[HSE06-D3(BJ)//r2SCAN+rVV10] fluorinated m-ZrO2(-111) with 18.0 F/nm², reaction Zr* + 4 F* + 4 C2H6(g) → Zr vacancy + Zr(C2H5)4(g) + 4 HF(g) at a top Zr atom (originally bonded to 6 F; already out on the surface, 6.4 Å from its lattice site), rebuilt surface, 1.33 nm² simulation cell (remark: r2SCAN+rVV10 missed its lab check on which materials etch; the surface has many rebuilt forms, and lower ones may exist; the surface is metastable, as it has a lower form): overall ΔE per removed atom = 12.30 eV